{"formula": "uncovered (110) face of tantalum", "case": "surface Ta atom (bonded to 10 Ta, and to C and O of the adsorbate; 0.1 Å above the adsorbate-free surface's top heavy atom; one of 3 alike) beside reacted CO2 (split into CO (on Ta) and O (on Ta)), adsorption density 0.81 nm⁻²", "xc": "r2SCAN+rVV10", "remark": "other products may be lower", "shortest Ta–Ta bond length [Å]": 2.82, "d_max(Ta–Ta) [Å]": 3.39, "surface–adsorbate Ta–C bond length [Å]": 2.21, "surface–adsorbate Ta–O bond length [Å]": 2.30}